According to SCAN+rVV10, the (1 0 0) face of Co1 Fe3 Mn1 (space group Imm2) (6.0 Å film) (remark: doubtful) has an E_vac − EF of 4.13 eV.

According to SOGGA, a (110) film of TaPt (about 9 Å thick ({11-22} on the underlying hexagonal axes), with Cu for the outermost Pt) has an E_vac − EF of 4.35 eV.

According to r2SCAN, the (1 0 0) face of Nb5 V1 (space group C2/m) (9.7 Å film) has an E_vac − EF of 3.69 eV.

At the r2SCAN level, the (0 1 0) face of In1 Pd1 Pt1 (space group C2/m) (6.2 Å film) shows an E_vac − EF of 4.65 eV.

According to PBEsol, the (1 1 0) face of Al4 Sc1 Y5 (space group P4/mmm) (10.1 Å film) has an E_vac − EF of 3.37 eV.

According to LDA, the (1 1 0) face of Al1 Mo1 N3 Zr1 (space group I4mm) (6.5 Å film) has an E_vac − EF of 3.43 eV.

According to r2SCAN+rVV10, the (0 1 0) face of Co1 Ni2 Te2 (space group Ibam) (10.4 Å film) has an E_vac − EF of 4.45 eV.

At the r2SCAN level, the (11-20) face of C4 Si1 Ti1 W2 (space group P3m1) (6.4 Å film) (remark: doubtful: the cells may differ in a second way, such as a distortion that only some of them made, so their differences needn't come from the stated change) shows an E_vac − EF of 4.51 eV.

At the LDA level, the (101) surface of ZrV2Ga4 (space group I4/mmm) (4.0 Å film) shows an E_vac − EF of 4.84 eV.

According to HSE06, a (10-10)-oriented film of Co2 Cu1 Ni2 (about 8 Å thick (on the ordered crystal's own axes), with Ir for the outermost Ni) has an E_vac − EF of 4.49 eV.

According to r2SCAN, a (100)-oriented film of Ag3 Au8 (about 13 Å thick ({510} on the underlying cubic axes), with Cu for the outermost Au) has an E_vac − EF of 4.69 eV.

At the HSE06 level, the (11-20) surface of CoAl (space group P3m1) (8.0 Å film) shows an E_vac − EF of 4.18 eV.

At the rev-vdW-DF2 level, the (11-20) face of Al1 Pt2 Y1 (space group R-3m) (8.7 Å film) shows an E_vac − EF of 4.49 eV.

According to HSE06, the (10-10) face of Ba1 Ni3 (space group R-3m) (11.7 Å film) has an E_vac − EF of 3.01 eV.

According to MVS, the (0 1 0) face of Nb2 Te3 (space group C2/m) (7.3 Å film) has an E_vac − EF of 4.74 eV.

According to r2SCAN, the (110) surface of MoMn2Ga (space group P4/mmm) (4.2 Å film) (remark: doubtful) has an E_vac − EF of 4.66 eV.